We ran vdW-DF-cx on tetragonal ordered In$_{0.5}$Ga$_{0.5}$Se [P4/mmm] and found that its D(E) averaged from about 0.2 eV below to about 0.2 eV above E$_{F}$ is 0.401 states/eV per atom.

We ran r²SCAN on MoNbN2 [P-6m2] and found that its D(E) averaged from about 0.2 eV below to about 0.2 eV above E$_{F}$ is 0.458 states/eV per atom and its ⟨v$_{F}$⟩ is 4.003 10⁵ m/s.

We ran LAK on Ru₃PrC₂ [P6/mmm] (remark: doubtful) and found that its D(E) averaged from about 0.2 eV below to about 0.2 eV above E$_{F}$ is 0.781 states/eV per atom.

When eta2-AlCu (-2.4% (100) biaxial strain) is calculated with GGA-PBE, the D(E) averaged from about 0.2 eV below to about 0.2 eV above E$_{F}$ is 0.214 states/eV per atom, the strain energy per atom is 12.97 meV per atom and the mean in-plane stress σ$_{∥}$ (positive = tensile) is -5.997 GPa.